theta-NTa, C_i center, in the energetically most favorable arrangement on its migration route by r2SCAN meta-GGA (remark: a rival form or path lies close; not checked against measurements) → algebraically smallest eigenvalue of P_ij, the elastic dipole tensor (positive if the crystal expands) 23.6 eV, intermediate principal elastic dipole component (sign convention: positive = expansive) 23.6 eV, highest principal component of the elastic dipole tensor, P_max (positive for expansion of the host) 39.2 eV
beta-N4Si3, Pt_i center, ground-state structure at each charge state q by HSE06 hybrid DFT (remark: the supercell may bias an open shell's anisotropy; not checked against measurements) → algebraically smallest eigenvalue of P_ij, the elastic dipole tensor, in the +1 charge state with E_F at the valence-band edge (positive if the crystal expands) 0.0 eV, middle eigenvalue of the elastic dipole tensor, charge state +1, E_F at the valence band maximum (positive for lattice expansion) 4.0 eV, maximum eigenvalue of the elastic dipole tensor P_ij for q = +1 and E_F = E_VBM (positive = expansive) 13.0 eV
Ge-I, Mn_i center, ground-state structure at each charge state q by HSE06 hybrid DFT → algebraically smallest eigenvalue of P_ij, the elastic dipole tensor, in the +1 charge state with E_F at the valence-band edge (positive if the crystal expands) 4.2 eV, middle eigenvalue of the elastic dipole tensor, charge state +1, E_F at the valence band maximum (positive for lattice expansion) 6.3 eV, maximum eigenvalue of the elastic dipole tensor P_ij for q = +1 and E_F = E_VBM (positive = expansive) 6.3 eV
cubic BN, Si_B center, ground-state structure at each charge state q by r2SCAN meta-GGA (remark: not checked against measurements) → algebraically smallest eigenvalue of P_ij, the elastic dipole tensor, in the -1 charge state with E_F at the valence-band edge (positive if the crystal expands) 15.1 eV, middle eigenvalue of the elastic dipole tensor, charge state -1, E_F at the valence band maximum (positive for lattice expansion) 28.6 eV, maximum eigenvalue of the elastic dipole tensor P_ij for q = -1 and E_F = E_VBM (positive = expansive) 32.6 eV
HfO2 (Pca21), interstitial S, in the lowest form on its migration path by r2SCAN meta-GGA (remark: a rival form or path lies close; not checked against measurements) → algebraically smallest eigenvalue of P_ij, the elastic dipole tensor, in the +2 charge state with E_F at the valence-band edge (positive if the crystal expands) 6.7 eV, middle eigenvalue of the elastic dipole tensor, charge state +2, E_F at the valence band maximum (positive for lattice expansion) 18.4 eV, maximum eigenvalue of the elastic dipole tensor P_ij for q = +2 and E_F = E_VBM (positive = expansive) 34.7 eV
monoclinic GaInO4Zn (P2/m), N_O–Va_O complex, ordered cation arrangement, most stable geometry at each charge q by r2SCAN meta-GGA (remark: not checked against measurements) → algebraically smallest eigenvalue of P_ij, the elastic dipole tensor, in the +1 charge state with E_F at the valence-band edge (positive if the crystal expands) 1.9 eV, middle eigenvalue of the elastic dipole tensor, charge state +1, E_F at the valence band maximum (positive for lattice expansion) 2.1 eV, maximum eigenvalue of the elastic dipole tensor P_ij for q = +1 and E_F = E_VBM (positive = expansive) 8.1 eV
3C-SiC (F-43m), F on C's site, in its lowest form at each charge by DD-r²SCAN (remark: not checked against measurements) → algebraically smallest eigenvalue of P_ij, the elastic dipole tensor, in the +1 charge state with E_F at the valence-band edge (positive if the crystal expands) -4.9 eV, middle eigenvalue of the elastic dipole tensor, charge state +1, E_F at the valence band maximum (positive for lattice expansion) 6.3 eV, maximum eigenvalue of the elastic dipole tensor P_ij for q = +1 and E_F = E_VBM (positive = expansive) 17.5 eV
diamond cubic Si, N_Si–Va_Si complex, in the energetically most favorable arrangement on its migration route by DD-r²SCAN (remark: the same calculation in r2SCAN missed its lab check) → lowest eigenvalue of the elastic dipole tensor in charge state 0 (positive for lattice expansion) -37.1 eV, P_2 (q = 0), elastic dipole tensor eigenvalue with P_1 ≤ P_2 ≤ P_3 (positive for expansion) -20.8 eV, highest principal component of the elastic dipole tensor, P_max (charge state 0, positive for expansion of the host) -3.0 eV
α-GaN, Ge_Ga–Va_N complex, ground-state structure at each charge state q by HSE06 hybrid DFT (remark: not checked against measurements) → algebraically smallest eigenvalue of P_ij, the elastic dipole tensor, in the +1 charge state with E_F at the valence-band edge (positive if the crystal expands) -3.9 eV, middle eigenvalue of the elastic dipole tensor, charge state +1, E_F at the valence band maximum (positive for lattice expansion) -3.9 eV, maximum eigenvalue of the elastic dipole tensor P_ij for q = +1 and E_F = E_VBM (positive = expansive) 5.8 eV
monoclinic HfO4Zr (Pc), C_O center, ordered alloy, lowest-energy configuration for each charge state by HSE06 hybrid DFT (remark: not checked against measurements) → algebraically smallest eigenvalue of P_ij, the elastic dipole tensor, in the -2 charge state with E_F at the valence-band edge (positive if the crystal expands) 4.2 eV, middle eigenvalue of the elastic dipole tensor, charge state -2, E_F at the valence band maximum (positive for lattice expansion) 14.2 eV, maximum eigenvalue of the elastic dipole tensor P_ij for q = -2 and E_F = E_VBM (positive = expansive) 15.5 eV
monoclinic O2Zr (P21/c), C_O center, ground-state structure at each charge state q by DD-r²SCAN (remark: the supercell may bias an open shell's anisotropy; not checked against measurements) → algebraically smallest eigenvalue of P_ij, the elastic dipole tensor, in the +3 charge state with E_F at the valence-band edge (positive if the crystal expands) -7.9 eV, middle eigenvalue of the elastic dipole tensor, charge state +3, E_F at the valence band maximum (positive for lattice expansion) -0.1 eV, maximum eigenvalue of the elastic dipole tensor P_ij for q = +3 and E_F = E_VBM (positive = expansive) 6.7 eV
B20 CoSi, Pt_Co center by r2SCAN meta-GGA (remark: a doubtful electronic state; not checked against measurements) → algebraically smallest eigenvalue of P_ij, the elastic dipole tensor (positive if the crystal expands) 10.5 eV, intermediate principal elastic dipole component (sign convention: positive = expansive) 10.5 eV, highest principal component of the elastic dipole tensor, P_max (positive for expansion of the host) 12.6 eV
corundum (Al2O3), N_O–H_i complex, ground-state structure at each charge state q by HSE06 hybrid DFT (remark: not checked against measurements) → lowest eigenvalue of the elastic dipole tensor in charge state 0 (positive for lattice expansion) 2.7 eV, P_2 (q = 0), elastic dipole tensor eigenvalue with P_1 ≤ P_2 ≤ P_3 (positive for expansion) 5.3 eV, highest principal component of the elastic dipole tensor, P_max (charge state 0, positive for expansion of the host) 8.8 eV
diamond (C), B_C–H_i complex, ground-state structure at each charge state q by DD-r²SCAN (remark: the pair may not be bound) → algebraically smallest eigenvalue of P_ij, the elastic dipole tensor, in the -1 charge state with E_F at the valence-band edge (positive if the crystal expands) 9.1 eV, middle eigenvalue of the elastic dipole tensor, charge state -1, E_F at the valence band maximum (positive for lattice expansion) 9.2 eV, maximum eigenvalue of the elastic dipole tensor P_ij for q = -1 and E_F = E_VBM (positive = expansive) 40.6 eV
wurtzite AlN (P63mc), As_N center, ground-state structure at each charge state q by HSE06 hybrid DFT (remark: not checked against measurements) → lowest eigenvalue of the elastic dipole tensor in charge state 0 (positive for lattice expansion) 22.5 eV, P_2 (q = 0), elastic dipole tensor eigenvalue with P_1 ≤ P_2 ≤ P_3 (positive for expansion) 23.9 eV, highest principal component of the elastic dipole tensor, P_max (charge state 0, positive for expansion of the host) 23.9 eV
rock-salt MgO, Li_Mg–Va_O complex, ground-state structure at each charge state q by r2SCAN meta-GGA (remark: not checked against measurements) → algebraically smallest eigenvalue of P_ij, the elastic dipole tensor, in the +1 charge state with E_F at the valence-band edge (positive if the crystal expands) 1.4 eV, middle eigenvalue of the elastic dipole tensor, charge state +1, E_F at the valence band maximum (positive for lattice expansion) 3.7 eV, maximum eigenvalue of the elastic dipole tensor P_ij for q = +1 and E_F = E_VBM (positive = expansive) 3.7 eV